{"compound": "LiBa4MnW2O12", "space_group": "P3m1, trigonal", "method": "r2SCAN+U", "remark": "the magnetic order is undecided", "largest atomic moment [μB]": 4.14, "magnetisation [T]": 0.00, "lead of parallel spins over the best other order [meV per magnetic atom]": -2}
{"compound": "LiCaP", "space_group": "P63/mmc", "method": "LAK", "volume [Å³ per atom]": 19.3}
{"compound": "TeS7", "space_group": "P21, monoclinic", "system": "light: 450, lifetime: 1, gap: G0W0, bands: semilocal", "method": "G0W0@r2SCAN, with r2SCAN's spin-orbit correction", "computed band gap in the cell [eV]": 3.00}
{"compound": "silver chromium disulfide (AgCrS2)", "space_group": "P63mc, hexagonal", "system": "(10-10) surface", "method": "DFT (r2SCAN)", "ionization potential [eV]": 5.52}
{"compound": "MoSbO5", "space_group": "P21/c", "method": "r2SCAN+rVV10", "remark": "the magnetic order is undecided", "largest atomic moment [μB]": 0.44, "magnetisation [T]": 0.13, "size of the spin polarisation at Fermi level [%]": 76, "lead of parallel spins over the best other order [meV per magnetic atom]": 0.0}
{"compound": "YCuGa4", "space_group": "Cmcm, orthorhombic", "method": "DFT (r2SCAN)", "bulk modulus [GPa]": 86}
{"compound": "W3CrPt8", "space_group": "Cmmm, orthorhombic", "method": "r2SCAN+DMFT at 600 K with a fixed double counting, paramagnetic", "paramagnet's gap by DMFT [eV]": 0.0, "instantaneous local moment by DMFT [μB]": 2.5, "lasting local moment by DMFT [μB]": 1.46}
{"compound": "BiNbReO6", "space_group": "Pc, monoclinic", "method": "hybrid DFT (HSE06)", "energy of formation [eV per atom]": -1.78}
{"compound": "CuFeTeS", "space_group": "P3m1", "method": "DFT (r2SCAN)", "shear modulus [GPa]": 16, "Young's modulus [GPa]": 44}
{"compound": "Pr2Co2O7", "space_group": "Fd-3m, cubic", "method": "r2SCAN+U", "remark": "4f moments left out", "largest atomic moment [μB]": 1.32, "magnetisation [T]": 0.00, "lead of parallel spins over the best other order [meV per magnetic atom]": -16}
{"compound": "CaAs2Se4", "space_group": "P41212", "method": "DFT (r2SCAN)", "volume [Å³ per atom]": 29.3}
{"compound": "BaBiSbSe2", "space_group": "Pm, monoclinic", "method": "DFT (r2SCAN)", "volume [Å³ per atom]": 34.5}
{"compound": "CoSc2VN4", "space_group": "P-1, triclinic", "method": "DFT (r2SCAN)", "largest atomic moment [μB]": 1.98, "magnetisation [T]": 0.00, "lead of parallel spins over the best other order [meV per magnetic atom]": -60}
{"compound": "Ca2OCl2", "space_group": "R-3m, rhombohedral", "method": "r2SCAN+rVV10", "energy of formation [eV per atom]": -2.85}
{"compound": "Ti2MnC2H", "space_group": "P4/nmm, tetragonal", "method": "DFT (r2SCAN)", "shear modulus [GPa]": 131, "Young's modulus [GPa]": 319}
{"compound": "NiCu6Sn", "space_group": "P21/m, monoclinic", "method": "DFT (r2SCAN)", "energy of formation [eV per atom]": -0.01}